1. W2STe3 (Pmn2_1), P substitutional on S (P(S)), 1 in 4: SCAN calculated largest energy gap near the Fermi level 0.406 eV, calculated energy gap between occupied and unoccupied states 0.000 eV
2. Ba2LaAu (P4mm): GGA-PBEsol elastic Debye temperature θ_D 125.9 K
3. SrZnC2O6 (R-3), P substitutional on O (P(O)), 1 in 24: HSE a 4.944 Å, cell length c 17.10 Å, ⟨d_NN⟩ at the dopant site 1.786 Å, lattice volume change on a per-atom basis 3.621 %
4. Nb2Ni2GeSi (P4mm), Ta substitutional on Nb (Ta(Nb)) (next to 4 Ge, 4 Nb, 4 Ni and 1 Si), 1 in 8: GGA-PBEsol substitution energy E_sub 0.23 eV
5. Mg2Cu (Fddd), (010) surface, 6.7 Å film: r²SCAN work function Φ 3.76 eV
6. BaAu2Ga2 (P4/nmm), neutral Ga vacancy (5-fold site), 40-atom cell: r²SCAN+SOC density of states within about 0.4 eV of the Fermi energy 0.484 states/eV per atom
7. TaNbAs2 (Imm2), neutral As vacancy (next to 2 Nb and 4 Ta), under -2.4% of biaxial strain in the (001) plane ({001} on the underlying tetragonal axes), 36-atom cell, from the pure elements: optB86b-vdW (remark: doubtful: it includes the strain energy of another functional's geometry) formation energy 3.75 eV
8. IrSbAs (P21/c), (010) surface, 9.5 Å film: HSE work function Φ 4.90 eV
9. Co5Ni2 (C2/m): r²SCAN formation energy from the elements -0.02 eV/atom
10. La5Ga2 (001) surface (C2/c), 8.7 Å film: HSE (remark: doubtful: it includes the strain energy of another functional's geometry) surface energy per unit area 0.78 J/m2
11. Y3O (P6_322), neutral Y-site vacancy (V(Y)), 24-atom cell: r²SCAN+SOC density of states within about 0.4 eV of the Fermi energy 1.084 states/eV per atom
12. Nb12PtSn3 (Pmmm), neutral Nb vacancy (site 1 of 5), 32-atom cell, from the pure elements: GGA-PBEsol formation energy 2.45 eV
13. MgZn3S2Se2 (Pmm2): HSE calculated band gap 2.88 eV
14. Tl2InTiCl6 (R-3), Pt substitutional on Ti (Pt(Ti)), 1 in 4: r²SCAN+rVV10 largest local spin magnetic moment μ_spin 0.843 μ_B
15. Li2HgSnTe4 (I-42m), Pb substitutional on Sn (Pb(Sn)), 1 in 4: MS1 (remark: doubtful: it includes the strain energy of another functional's geometry) substitution energy E_sub 0.50 eV
16. GdCuIn (P-62m): GGA-PBEsol frequency of the lowest Γ-point optical mode (negative values denote imaginary frequencies) 79.48 cm-1
17. Cu2SnTe3 (100) surface (Imm2), 4.3 Å film: r²SCAN+SOC CBM depth below vacuum 4.19 eV
18. Co8Al (101) surface (I4/mmm), 9.4 Å film: r²SCAN+rVV10 work function Φ 4.46 eV
19. InGa4As4Sb (Cm), neutral antisite In on the As sublattice (In(As)) (site 2 of 4), 30-atom cell, from the pure elements: GGA-PBEsol formation energy 2.12 eV
20. Ga4NPAs2 (Pmm2), Sb substitutional on P (Sb(P)), 1 in 4: MACE-MPA-0 (machine-learned potential) substitution energy E_sub 0.76 eV
21. LiLuTe2 (11-20) surface (R-3m), 6.3 Å film: r²SCAN calculated band gap 1.08 eV
22. AuAg6In2 (C2/m), neutral antisite Ag on the In sublattice (Ag(In)), 36-atom cell, from the pure elements: SevenNet-l3i5 (machine-learned potential) formation energy 0.30 eV
23. CaWO4 (calcium tungsten oxide) (I4_1/amd), N substitutional on O (N(O)), 1 in 24: r²SCAN0 (remark: doubtful: differences from other cells or methods may come from unequal k-meshes, smearings or other settings) largest local spin magnetic moment μ_spin 0.651 μ_B
24. SnPtS2Se2 (Cm), two-dimensional structure, 2 layers: HSE06+D3 calculated band gap 1.30 eV
25. Mo3N2 (R-3c): r²SCAN a 5.005 Å, cell length c 15.67 Å, theoretical density 9.259 g/cm3, mean nearest-neighbour distance 2.078 Å, smallest interatomic separation 2.078 Å
26. HfTa3N6 (P2_1/m), S substitutional on N (S(N)) (site 6 of 6), 1 in 24: rev-vdW-DF2 density of states within about 0.4 eV of the Fermi energy 0.230 states/eV per atom
27. Ba4Ag3Cu (Pmm2), neutral Ba-site vacancy (V(Ba)) (next to 3 Ag and 4 Cu), 32-atom cell: GGA-PBEsol density of states within about 0.4 eV of the Fermi energy 0.724 states/eV per atom
28. Zr2IrCo (P4/mmm), Nb substitutional on Zr (Nb(Zr)), 1 in 16: PET-OMat-S (machine-learned potential) (remark: not the ground state) substitution energy E_sub 0.97 eV
29. V2IrTe6 (C2/m), (110) surface, 7.7 Å film: HSEsol net magnetic moment μ 0.35 μB/atom
30. Ti2Ru3Ga (101) surface (P4/mmm), 11.5 Å film: HSE calculated band gap 0.00 eV
31. Al2MnWO8 (010) surface (Cmmm), 9.7 Å film: r²SCAN+rVV10 largest local spin magnetic moment μ_spin 2.642 μ_B
32. nevskite (bismuth monoselenide), Cd substitutional on Bi (Cd(Bi)) (site 2 of 3), 1 in 18: rVV10 (remark: doubtful) substitution energy E_sub -0.11 eV